crystal	method	distance between the Sn and C atoms of the reacting bond in the first reactant [angstrom]	MBO(Sn–C) for the reacting bond in the first reactant	Hirshfeld partial charge on the Sn atom of the first reactant [e]	r(H-I) for the reacting bond of reactant 2 [angstrom]	Mayer's bond order for the reacting hydrogen-iodine bond in the second-listed reactant
reaction of Sn(CH3)I3 with HI to form SnI4 and CH4 in the gas phase	ωB97X-D3(BJ)	2.11	1.08	0.36	1.61	0.99